Calculated properties

Crystal & Space group & System & measured & Method & Remark & Result \\
\hline
F4 K1 Na1 O2 W1 & P4/nmm & neutral V_O (site 1 of 2), 36-atom cell, from the pure elements & - & r²SCAN & - & formation energy 3.82 eV \\
Ba3 O1 Sc1 & Pm3̄m & - & - & GGA-PBEsol & - & bulk elastic modulus 30 GPa \\
N3 Y1 Zr2 & I4/mmm & (001) facet, 7.0 Å film & - & HSE06 & doubtful & electron work function 2.34 eV \\
U₃O₈ (uranous-uranic oxide) & Cmmm & (100) facet, 6.9 Å film & - & GGA-PBEsol & doubtful & electron work function 4.62 eV \\
Hf3 Te8 V1 & R3̄m & two-dimensional (2D) nanosheet, 2 layers & - & rev-vdW-DF2 & - & N(E) within ~0.2 eV of EF 0.478 states/eV per atom; near-EF spin polarization 62.14 % \\
As7 Ga6 In1 & R3m & neutral V_Ga (site 4 of 6), 42-atom cell, from the pure elements & - & PET-OMat-S (machine-learned potential) & - & formation energy 2.99 eV \\
InGaSbAlAs4 & I-4 & - & - & PET-OMat-S+D3(BJ) (machine-learned potential) & - & average volume per atom 26.8 Å3/atom \\
Cd4 Se5 Te1 Zn2 & Cm & - & - & r²SCAN & - & average volume per atom 27.8 Å3/atom \\
Bi1 In1 S4 Zn1 & Imma & neutral V_S (next to 1 Bi, 2 In and 1 Zn), 28-atom cell & - & r²SCAN & - & average outward relaxation of the first-neighbor shell around the defect 0.117 Å; greatest distance moved by any host atom 1.501 Å \\
Rb2GeCl4Br2 & I4/mmm & neutral Rb vacancy, 36-atom cell & - & WC & - & theoretical largest energy gap near the Fermi level 1.442 eV; theoretical highest occupied to lowest unoccupied eigenvalue gap 0.000 eV \\
Co4 Rh1 & I4/mmm & (110) facet, 7.2 Å film & - & GGA-PBEsol & - & N(E) within ~0.2 eV of EF 1.317 states/eV per atom; near-EF spin polarization -54.45 %; largest local magnetic moment (spin contribution) 1.917 μB \\
Cu4Zn2SiGeSe8 & Amm2 & - & - & LDA & doubtful: it includes the strain energy of another functional's geometry & Cu₂ZnGeSe₄–Cu₂ZnSiSe₄ mixing energy (I4̄2m endmembers as reference) 0.948 meV/atom \\
ZrSe₃ (zirconium triselenide) & P2₁/m & - & optical gap = 1.25 eV (ZrSe3 type) & HSE06 & - & theoretical largest energy gap near the Fermi level 1.055 eV; theoretical highest occupied to lowest unoccupied eigenvalue gap 1.055 eV \\
α2-trititanium aluminide & - & - & band gap = 0 eV (metallic, no gap) & LDA & - & theoretical electronic band gap 0.00 eV \\
Pd7 Pt4 Rh1 & P3̄m1 & Zn_Pd (site 4 of 4), 14.3% Zn & - & HSE06 & - & N(E) within ~0.4 eV of EF 0.940 states/eV per atom \\
Sn1 Ta1 Ti1 & I4/mmm & (001) facet, 7.3 Å film & - & r²SCAN+SOC & - & electron work function 4.12 eV \\
Al3 Nb5 & I4/mcm & (101) facet, 9.1 Å film & - & HSE06 & doubtful: it includes the strain energy of another functional's geometry & surface energy σ 2.33 J m⁻² \\
Cs1 Ga1 S3 & P2₁/c & neutral Gaᵢ, 40-atom cell & - & HSE06 & - & greatest distance moved by any host atom 1.054 Å \\
Ag2 Cu3 Pt1 & Pmmm & - & - & r²SCAN+D3(BJ) & - & N(E) within ~0.4 eV of EF 0.321 states/eV per atom \\
Cr4 Mo3 V2 & P3̄m1 & - & - & HSE06 & - & theoretical electronic band gap 0.00 eV \\
Ni1 Pd3 Se4 & P4₂/m & - & - & r²SCAN+rVV10 & doubtful: the average over energy may be far from the value at the Fermi level itself, and can even change the other way & N(E) within ~0.4 eV of EF 0.510 states/eV per atom \\
Al3 Co1 Nb2 & P6₃/mmc & (101̄0) facet, 13.3 Å film & - & WC & - & electron work function 3.78 eV \\
orthorhombic SmVO₃ & - & - & - & PBEsol+DMFT & - & largest persistent d-electron local moment in the paramagnet 1.690 μB; largest instantaneous d-shell moment m_inst 2.070 μB; quasiparticle mass enhancement 5.248 \\
La3 Lu1 O6 & Pm & - & - & RS-DDH & - & theoretical largest energy gap near the Fermi level 5.851 eV; theoretical highest occupied to lowest unoccupied eigenvalue gap 5.851 eV \\
Pd3 Pt1 Se6 Te2 & P1 & - & - & OFR2 & doubtful: it includes the strain energy of another functional's geometry & PtPd₃Te₈–PtPd₃Se₈ mixing energy (C2/m endmembers as reference) 3.097 meV/atom \\
Pd2 Ta1 & Fmmm & - & - & PET-OMAD-S (machine-learned potential) & - & elastic stiffness coefficient c11 233.3 GPa; elastic stiffness coefficient c12 253.9 GPa; elastic stiffness coefficient c13 143.6 GPa; elastic stiffness coefficient c33 362.3 GPa; elastic stiffness coefficient c44 84.60 GPa \\
Ga1 N6 Sc5 & C2/m & (010) facet, 9.4 Å film & - & r²SCAN & - & electron affinity 2.36 eV \\
Co4 Fe1 & I4/m & - & - & r²SCAN-L & doubtful: it includes the strain energy of another functional's geometry & ΔHf -0.01 eV atom⁻¹ \\
Al1 La1 Mg1 Pd2 & P4/nmm & (100) facet, 8.5 Å film & - & r²SCAN & - & surface energy σ 1.09 J m⁻² \\
BaAuZn2Ge & I4mm & neutral Ba vacancy, 25-atom cell & - & r²SCAN & - & N(E) within ~0.4 eV of EF 0.362 states/eV per atom \\
Hf2 S4 Se2 Ta1 & P3m1 & neutral Se_Ta, 36-atom cell & - & HSEsol & - & N(E) within ~0.4 eV of EF 0.172 states/eV per atom \\
In1 Mg2 Ru1 & P6₃/mmc & Sn_In, 1 in 8 & - & PET-MAD-S 1.6 (machine-learned potential) & - & substitution energy E_sub -0.28 eV \\